Simulation summary

gas-phase WH3Br2 + SiH4 ligand-exchange product complex before dissociation into WH4Br and SiH3Br, multiplicity = 2
functional: ωB97X-D3(BJ)
r_W–Br (bond cleaved in the reaction): 2.81 Å
bond order (Mayer) of the W–Br bond broken on going from reactants to products: 0.32
r_Si–H (bond cleaved in the reaction): 2.26 Å
bond order (Mayer) of the Si–H bond broken on going from reactants to products: 0.11
separation of the tungsten and hydrogen atoms between which the reaction forms a bond: 1.70 Å
Mayer bond order (MBO) of the W–H bond created during the reaction: 0.85

the gas-phase ligand exchange WBr5 + AlH(CH3)2 → WHBr4 + Al(CH3)2Br
functional: ωB97X-D3(BJ)
W–Br interatomic distance for the bond that reacts in the first reactant: 2.39 Å
W-Br Mayer BO (reacting bond, reactant 1): 1.20
W Hirshfeld charge (first reactant): 0.39 e
reacting Al-H bond distance in reactant 2: 1.59 Å
second-reactant Mayer bond order for the Al–H bond that undergoes reaction: 0.94
Hirshfeld charge of the aluminum atom in the second reactant: 0.55 e